1. single-layer NbOCl2 with the NbOI2-type structure, at +2% strain along the halogen-bridged axis with the other axis held, relaxed from a polar start: r2SCAN (remark: not checked against measurements) lattice constant along the metal-oxygen chain axis 3.881 Å, lattice constant along the halogen-bridged axis 6.847 Å, thickness between its outer atomic planes 3.88 Å, metal dimerization (long minus short metal-metal distance across the halogen bridges) 0.893 Å, in-plane 2D polarization 153 pC/m, effective charge of a metal atom over its polar displacement 9.7 e
2. single-layer NbOBr2 with the NbOI2-type structure, at -4% biaxial strain, relaxed from a polar start: r2SCAN (remark: not checked against measurements; it has no polar well) lattice constant along the metal-oxygen chain axis 3.730 Å, lattice constant along the halogen-bridged axis 6.752 Å, thickness between its outer atomic planes 4.25 Å, metal dimerization (long minus short metal-metal distance across the halogen bridges) 0.888 Å, 2D stress along the metal-oxygen chain axis (positive if tensile) -7.08 N/m, 2D stress along the halogen-bridged axis (positive if tensile) -3.25 N/m
3. an NbOI2-type monolayer of NbOI2, at -2% strain along the metal-oxygen chain axis with the other axis held, relaxed from a polar start: LDA (remark: not checked against measurements; it has no polar well) lattice constant along the metal-oxygen chain axis 3.757 Å, lattice constant along the halogen-bridged axis 7.402 Å, thickness between its outer atomic planes 4.54 Å, metal dimerization (long minus short metal-metal distance across the halogen bridges) 1.242 Å, 2D stress along the metal-oxygen chain axis (positive if tensile) -5.45 N/m, 2D stress along the halogen-bridged axis (positive if tensile) -0.04 N/m